Computed values

* MoSi2 (I4/mmm, no. 139), C11b structure, uniaxial [100] tension superimposed on a constant hydrostatic tensile stress of 2 GPa, other stress components relaxed, stress and strain relative to the hydrostatic state: r2SCAN meta-GGA (remark: past the first instability in r2SCAN) lateral strain ε_lat parallel to [010] at 15% axial extension -2.9 %, lateral strain ε_lat parallel to [010] at 16.6% axial extension -3.5 %, lateral strain ε_lat parallel to [010] at 17.5% axial extension -4.1 %, lateral strain ε_lat parallel to [010] at 18.1% axial extension -4.5 %, lateral strain ε_lat parallel to [010] at 18.8% axial extension -5.4 %, lateral strain ε_lat parallel to [010] at 20% axial extension -7.2 %